First-principles data

monoclinic GeSiSn in C2/m, under biaxial strain of +0.5% in the (001) plane by PBEsol => longest Si–X distance (X = first-shell neighbor) 2.591 Å, ε_⊥ (normal to the (001) plane) -0.359 %
orthorhombic NbSi4TiZr2 in Pmmm, under biaxial strain of +1.2% in the (001) plane by PBEsol => longest Si–X distance (X = first-shell neighbor) 3.052 Å, ε_⊥ (normal to the (001) plane) -1.167 %